Q: What does LAK on r2SCAN geometries give for an O atom (bonded to 2 In and 2 Ga; 3.95 Å from the defect) at an O vacancy (charge 0; the missing O was bonded to 3 In; nearest metals In at 1.7 Å, In at 2.0 Å, In at 2.2 Å, In at 3.2 Å and In at 3.3 Å) in amorphous oxide of In and Ga in the atomic ratio 2:1 (remark: such values missed their lab check; a learned potential made the glass; the sign means little, as η is near 1)?
A: The ¹⁷O C_Q is 2.45 MHz.

Q: What does rev-vdW-DF2 with HSE06 band edges give for an interstitial sodium atom (Na_i) in cubic InAl3As4 in P-43m (ordered alloy, elemental reference states for all atomic chemical potentials) (remark: a lower state may be missing; not checked against measurements)?
A: The formation energy for E_F in the middle of the band gap is 0.73 eV and the lowest-formation-energy charge state at midgap is 1 e.